DFT results

Task: estimate the r²SCAN result for Er2O4SSi (space group Cmce) (at T = 600 K).
Answer: frequency below which heat is carried (50%) 53 cm-1 and frequency below which heat is carried (90%) 268 cm-1

Task: estimate the r²SCAN result for wadsleyite (Mg2O4Si) (space group Imma) (at T = 600 K).
Answer: frequency below which heat is carried (50%) 120 cm-1 and frequency below which heat is carried (90%) 285 cm-1

Task: estimate the r2SCAN+rVV10 result for Ba2CaAg2S4 (space group C2/m) (at 300 K).
Answer: frequency below which heat is carried (50%) 32 cm-1 and frequency below which heat is carried (90%) 144 cm-1

Q: What does r2SCAN+U give for Al2MgO6V (space group P1) (at T = 600 K)?
A: The frequency below which heat is carried (50%) is 119 cm-1 and the frequency below which heat is carried (90%) is 309 cm-1.

Q: What does r2SCAN+rVV10 give for CaY2Se4 (space group Imma) (at 600 K)?
A: The frequency below which heat is carried (50%) is 47 cm-1 and the frequency below which heat is carried (90%) is 128 cm-1.

Task: estimate the r²SCAN result for K3PuO4(OH)2·2H2O (space group P21/c) (at T = 300 K).
Answer: frequency below which heat is carried (50%) 38 cm-1 and frequency below which heat is carried (90%) 130 cm-1

Task: estimate the r²SCAN result for CuI2O6 (space group P21) (at T = 300 K).
Answer: frequency below which heat is carried (50%) 39 cm-1 and frequency below which heat is carried (90%) 114 cm-1

Task: estimate the r²SCAN result for BPrS3 (space group Pna21) (at T = 600 K).
Answer: frequency below which heat is carried (50%) 41 cm-1 and frequency below which heat is carried (90%) 102 cm-1

Q: What does r²SCAN give for Eu5O12Ru2 (space group C2/m) (at T = 600 K)?
A: The frequency below which heat is carried (50%) is 59 cm-1 and the frequency below which heat is carried (90%) is 220 cm-1.

Q: What does r2SCAN+rVV10 give for AgAs2In3S2 (space group P-4m2) (at T = 600 K)?
A: The frequency below which heat is carried (50%) is 52 cm-1 and the frequency below which heat is carried (90%) is 131 cm-1.

Q: What does r²SCAN give for tetrarooseveltite (AsBiO4) (at T = 600 K)?
A: The frequency below which heat is carried (50%) is 84 cm-1 and the frequency below which heat is carried (90%) is 401 cm-1.

Task: estimate the r²SCAN result for YIn3S6 (space group P21/m) (at 600 K).
Answer: frequency below which heat is carried (50%) 38 cm-1 and frequency below which heat is carried (90%) 127 cm-1

Task: estimate the r2SCAN+U result for O5UV (space group Pbcm) (at T = 300 K).
Answer: frequency below which heat is carried (50%) 74 cm-1 and frequency below which heat is carried (90%) 210 cm-1

Task: estimate the r²SCAN result for ThAg2P2 (space group P-3m1) (at 300 K).
Answer: frequency below which heat is carried (50%) 48 cm-1 and frequency below which heat is carried (90%) 112 cm-1

Task: estimate the r2SCAN+rVV10 result for Ca3SnTe4 (space group P4/mmm) (at 300 K).
Answer: frequency below which heat is carried (50%) 55 cm-1 and frequency below which heat is carried (90%) 95 cm-1

Q: What does r²SCAN give for MgCdO2 (space group Cm) (at 300 K)?
A: The frequency below which heat is carried (50%) is 55 cm-1 and the frequency below which heat is carried (90%) is 214 cm-1.

Q: What does r²SCAN give for Ca2Mn2O2SSe (space group Cm) (at T = 300 K)?
A: The frequency below which heat is carried (50%) is 51 cm-1 and the frequency below which heat is carried (90%) is 149 cm-1.

Task: estimate the r²SCAN result for TbB3O6 (space group Pbcn) (at 600 K).
Answer: frequency below which heat is carried (50%) 94 cm-1 and frequency below which heat is carried (90%) 852 cm-1

Q: What does r²SCAN give for Na2Ge3P3 (space group C2/m) (at 300 K)?
A: The frequency below which heat is carried (50%) is 45 cm-1 and the frequency below which heat is carried (90%) is 140 cm-1.

Q: What does r²SCAN give for IrP2 (space group P21/c) (at T = 300 K)?
A: The frequency below which heat is carried (50%) is 83 cm-1 and the frequency below which heat is carried (90%) is 135 cm-1.

Task: estimate the r²SCAN result for B6Ba7O18Pd (space group R-3) (at T = 300 K).
Answer: frequency below which heat is carried (50%) 39 cm-1 and frequency below which heat is carried (90%) 103 cm-1

Task: estimate the r2SCAN+rVV10 result for BrH2Tb (space group R-3m) (at T = 600 K).
Answer: frequency below which heat is carried (50%) 70 cm-1 and frequency below which heat is carried (90%) 156 cm-1

Q: What does r²SCAN give for Cu2HgSSe3Si (space group Cm) (at T = 300 K)?
A: The frequency below which heat is carried (50%) is 23 cm-1 and the frequency below which heat is carried (90%) is 78 cm-1.

Task: estimate the r2SCAN+U result for O8P2SbV (space group P21/m) (at T = 600 K).
Answer: frequency below which heat is carried (50%) 58 cm-1 and frequency below which heat is carried (90%) 308 cm-1

Q: What does r²SCAN give for Sr6CaSn(BO3)6 (space group R-3) (at 300 K)?
A: The frequency below which heat is carried (50%) is 50 cm-1 and the frequency below which heat is carried (90%) is 167 cm-1.

Q: What does r²SCAN give for scheelite LaNbO4 (at T = 600 K)?
A: The frequency below which heat is carried (50%) is 64 cm-1 and the frequency below which heat is carried (90%) is 355 cm-1.

Task: estimate the r²SCAN result for ordered RuSb1.5P0.5 (space group Pm) (at T = 300 K).
Answer: frequency below which heat is carried (50%) 75 cm-1 and frequency below which heat is carried (90%) 154 cm-1

Task: estimate the r²SCAN result for PZn (space group P-1) (at T = 300 K).
Answer: frequency below which heat is carried (50%) 57 cm-1 and frequency below which heat is carried (90%) 133 cm-1

Q: What does r2SCAN+rVV10 give for CdSnSbAs (space group I212121) (at 300 K)?
A: The frequency below which heat is carried (50%) is 25 cm-1 and the frequency below which heat is carried (90%) is 77 cm-1.

Task: estimate the r²SCAN result for IrO6ScY (space group P-31c) (at T = 300 K).
Answer: frequency below which heat is carried (50%) 62 cm-1 and frequency below which heat is carried (90%) 141 cm-1

Q: What does r²SCAN give for Mg6MnS8 (space group Fm-3m) (at T = 600 K)?
A: The frequency below which heat is carried (50%) is 82 cm-1 and the frequency below which heat is carried (90%) is 235 cm-1.

Task: estimate the r2SCAN+U result for Cu2NiO4Sn (space group P2/m) (at T = 300 K).
Answer: frequency below which heat is carried (50%) 47 cm-1 and frequency below which heat is carried (90%) 163 cm-1